DFT results

Compound & Symmetry & Theory & Remark & NaCl–LiCl mixing energy (Fm$\bar{3}$m endmembers as reference) [meV atom⁻¹] \\
\hline
tetragonal ordered Na$_{0.5}$Li$_{0.5}$Cl & P4/mmm & r2SCAN & doubtful: the cell and its end members may not have kept one structure & 34.91 \\
Na3LiCl4 & Pm-3m & PET-MAD-S 1.6+D3(BJ) (machine-learned potential) & doubtful: the cell and its end members may not have kept one structure & 23.35 \\